Simulation summary

GGA-PBEsol run on fluorite-type platinum dialuminide(1 1 1) slab [Fm-3m], 6.8 Å thick film finished: mean distance to the closest neighbouring atom = 2.498 angstrom, separation of the film's two opposite outermost atomic planes = 4.576 angstrom, shortest interatomic contact = 2.491 angstrom
GGA-PBEsol run on orthorhombic B4 Y1 Zr1 [Immm] (remark: doubtful: it includes the strain energy of another functional's geometry) finished: E_f = -0.84 eV per atom
HSE06@PBE run on Rb2BrI [P4/mmm], (110) surface, 17.7 Å film finished: electron affinity = 1.42 eV
GGA-PBE run on monoclinic Hf2 S5 Se1 Zr1 [Cm] (remark: doubtful) finished: electron band mass = 0.54 m_e
GGA-PBEsol run on Pb2TeS [P4/mmm] finished: highest Γ-point phonon frequency of the simulation cell = 109.8 cm-1
SevenNet-l3i5 (machine-learned potential) run on low-temperature orthorhombic lanthanum copper oxide, neutral missing La atom (VLa), 28-atom supercell, referenced to the pure elements finished: E_f = 8.38 eV
GGA-PBE run on rhombohedral Co2 O6 Sn1 Ti1 [R3] finished: calculated band gap Eg = 0.22 eV
r²SCAN+rVV10 run on Sn2SeS3 [P-3m1], sheet, 1 layer finished: VBM depth below vacuum = 6.78 eV
r²SCAN+rVV10 run on orthorhombic Nb1 O8 Sn1 V2 [Immm] (remark: doubtful: it includes the strain energy of another functional's geometry) finished: enthalpy of mixing ΔH_mix from the Cmmm end members VSnO4 and NbVO4 = 14.48 meV/atom
r²SCAN run on Ba3P4 [Fdd2], (010) surface, 9.2 Å film finished: VBM depth below vacuum = 2.78 eV
r²SCAN run on InTe [I4/mcm], (101) surface, 5.4 Å film (remark: doubtful: it includes the strain energy of another functional's geometry) finished: specific surface energy = 0.17 J/m2
LDA run on scheelite-type NaO4I [I41/a], (001) surface, 11.4 Å film finished: VBM depth below vacuum = 8.48 eV
GGA-PBEsol run on rhombohedral Co1 Ni2 Pd4 Pt1 [R3m] finished: volume per atom = 13.3 Å³ per atom
GGA-PBEsol run on monoclinic ordered Ge0.5Si0.5O2(0 1 0) slab [Pc], 10.2 Å thick film finished: VBM depth below vacuum = 8.00 eV
SevenNet-l3i5 (machine-learned potential) run on monoclinic KO3Cl finished: E_f = -0.75 eV per atom; vs experimental value: formation enthalpy = -93.5 kcal/mol, or -0.8109 eV/atom (monoclinic, 298 K)
SevenNet-l3i5 (machine-learned potential) run on tetragonal Bi2O2Te (bismuth oxytelluride) [I4/mmm], (1 0 1) surface plane, 3.8 Å thick film finished: specific surface energy = 0.31 J/m2
r²SCAN run on rhombohedral ordered CsCl0.5Br0.5 [R-3m], Se-for-Br substitution (SeBr), substituted fraction x = 1/7 (remark: doubtful: it includes the strain energy of another functional's geometry) finished: substitution energy = 3.17 eV
GFN1-xTB (tight binding) run on TiO [P-62m] finished: DOS within ~0.4 eV of EF = 1.157 states/eV per atom
GGA-PBEsol run on wurtzite BN, zinc on the boron site, 1 in 18 (remark: doubtful) finished: total spin magnetic moment of the cell = 0.315 μ_B, largest atomic spin magnetic moment = 0.044 μ_B
r²SCAN run on hexagonal As1 Pt1 Sr1 [P63/mmc] finished: DOS within ~0.4 eV of EF = 0.500 states/eV per atom
LDA run on trigonal ordered Cd0.5Hg0.5Se(11-20) slab [P3m1], 8.8 Å thick film finished: calculated direct gap Eg,dir = 0.957 eV
PET-OMat-S (machine-learned potential) run on trigonal Al2 As1 Ga1 Sb2 [P3m1] finished: bulk modulus K = 52 GPa
r²SCAN run on AgInS2 [Fdd2], Pb substituting for Ag, under -1% of biaxial strain in the (110) plane, 1 in 8 finished: substitution energy = 1.11 eV
SevenNet-0 (machine-learned potential) run on orthorhombic Br5 Cd1 Cl1 Cs2 Pb1 [Pmmm] finished: highest Γ-point phonon frequency of the simulation cell = 159.5 cm-1